Computed values

crystal; symmetry; system; method; remark; result
MnFe5PdNi3; P4mm; Al substituting for Ni (site 2 of 3), 16.7% Al; DFT (r2SCAN); -; "density of electronic states g(E) within roughly 0.4 eV on either side of the Fermi level 0.612 states/eV per atom; spin polarization near the Fermi level -51.64 %; total spin magnetic moment of the cell 39.43 μB; largest local magnetic moment (spin contribution) 3.553 μB"
NpNi2Si2; I4/mmm, tetragonal; Al substitutional on Si (Al_Si), 1 out of 16; DFT (LDA); -; "density of electronic states g(E) within roughly 0.4 eV on either side of the Fermi level 1.770 states/eV per atom; spin polarization near the Fermi level -0.16 %; total spin magnetic moment of the cell 0.544 μB; largest local magnetic moment (spin contribution) 3.211 μB"
Nb3C2; R-3c, rhombohedral; -; DFT (r2SCAN); -; density of electronic states g(E) within roughly 0.4 eV on either side of the Fermi level 0.421 states/eV per atom
Fe4PtPd; F-43m, cubic; Cr substitutional on Fe (Cr_Fe), 1 out of 16; DFT-PBEsol; doubtful; "density of electronic states g(E) within roughly 0.4 eV on either side of the Fermi level 0.858 states/eV per atom; spin polarization near the Fermi level -14.95 %; total spin magnetic moment of the cell 35.38 μB; largest local magnetic moment (spin contribution) 2.412 μB"
Pt4S2Se3Te3; P1, triclinic; neutral Te-on-Pt antisite (Te_Pt) (next to 2 S and 4 Te), 24 atoms per supercell; DFT (r2SCAN); -; density of electronic states g(E) within roughly 0.4 eV on either side of the Fermi level 0.277 states/eV per atom
SbN2Te2; P-1; neutral Sb vacancy, 35-atom cell; MS1; -; density of electronic states g(E) within roughly 0.4 eV on either side of the Fermi level 0.247 states/eV per atom
TiFePt2; P4/mmm; Ni substituting for Fe, 1 in 8; r²SCAN-L; doubtful; "density of electronic states g(E) within roughly 0.4 eV on either side of the Fermi level 0.515 states/eV per atom; spin polarization near the Fermi level -72.19 %; total spin magnetic moment of the cell 12.89 μB; largest local magnetic moment (spin contribution) 2.514 μB"
dicalcium cuprate; Immm, orthorhombic; -; DFT-PBEsol; -; density of electronic states g(E) within roughly 0.4 eV on either side of the Fermi level 0.128 states/eV per atom
uranium diantimonide; P4/nmm, tetragonal; Si substitutional on Sb (Si_Sb) (5-fold site), 1 out of 16; PBEsol+SOC; -; "density of electronic states g(E) within roughly 0.4 eV on either side of the Fermi level 1.661 states/eV per atom; total spin magnetic moment of the cell 0.411 μB; largest local magnetic moment (spin contribution) 1.416 μB; magnitude of the largest atomic orbital magnetic moment 2.467 μB"
Ca2Zn3InGa4; P-4m2, tetragonal; -; DFT-PBEsol; doubtful: it relaxed to a cell whose proportions differ from the given one's by over 8%; density of electronic states g(E) within roughly 0.4 eV on either side of the Fermi level 0.304 states/eV per atom
Sr3AlO; Pm-3m, cubic; -; optB88-vdW; -; density of electronic states g(E) within roughly 0.4 eV on either side of the Fermi level 0.686 states/eV per atom
WTi2IrO8; Cmm2, orthorhombic; -; hybrid DFT (HSE06); -; density of electronic states g(E) within roughly 0.4 eV on either side of the Fermi level 0.127 states/eV per atom
LaPdZn11; P-1, triclinic; Hg substitutional on Zn (Hg_Zn) (next to 1 Pd and 9 Zn), 1 out of 22; HISS; -; density of electronic states g(E) within roughly 0.4 eV on either side of the Fermi level 0.271 states/eV per atom
Nb4Mo3Ru; Pmmm; -; DFT (r2SCAN); -; density of electronic states g(E) within roughly 0.4 eV on either side of the Fermi level 0.565 states/eV per atom
CrFe2GaC; P4/mmm, tetragonal; -; hybrid DFT (HSE06); -; "density of electronic states g(E) within roughly 0.4 eV on either side of the Fermi level 0.351 states/eV per atom; spin polarization near the Fermi level -18.79 %; largest local magnetic moment (spin contribution) 2.548 μB"
IrNiO4; I41md, tetragonal; -; DFT (r2SCAN); -; "density of electronic states g(E) within roughly 0.4 eV on either side of the Fermi level 0.453 states/eV per atom; spin polarization near the Fermi level 15.73 %; largest local magnetic moment (spin contribution) 1.093 μB"